DFT results

crystal, space group, case, theory, maximum host-atom displacement [Å]
BaUSi2O8, Cmcm, "neutral H interstitial, 24-atom cell", PBEsol, 0.105
K2Li2PbO4, C2/m, "neutral F interstitial, 27-atom cell", r2SCAN, 0.542
Ba₂Pt₆GaAs, #166, "neutral interstitial Ba (Baᵢ), 30 atoms per supercell", r2SCAN, 1.526
AgTlI₂, #140, "neutral interstitial I (Iᵢ), 32 atoms per supercell", r2SCAN, 1.425